Calculated properties

## diamond-cubic Ge (Fd-3m), interstitial C, at the measured lattice, charge +1, spin 1/2, about C2v symmetry, nucleus: Ge with 4 Ge at 2.44 to 2.45 Å, 7.31 Å from the atom with the most spin, mean of 4 alike
DD-PBE0 on HSE06 geometries results
remark: the isotropic part lacks core polarization
a_iso(⁷³Ge): -1.45 MHz
⁷³Ge dipolar hyperfine constant T (A∥ = a_iso + 2T): -0.27 MHz